Calculated properties

compound; symmetry; method; calculated least direct gap [eV]
RbO2; Immm; HSE06; 2.44